DFT results

Calculations on a nearest-neighbor Li_Zn–Li_Zn pair in zincblende ZnSe (charge 0) with r²SCAN yield a Bader charge of Se (one atom 2.2 Å from the defect's centre) of -0.53 e, a Bader charge of Se (mean over 2 atoms 3.0 Å from the defect's centre) of -0.93 e, a Bader charge of Se (mean over 2 atoms 3.2 Å from the defect's centre) of -0.94 e, a Bader charge of Zn (mean over 2 atoms 3.3 Å from the defect's centre) of 0.80 e, a Bader charge of Se (one atom 3.8 Å from the defect's centre) of -0.50 e and a Bader charge of Se (one atom 4.3 Å from the defect's centre) of -0.92 e.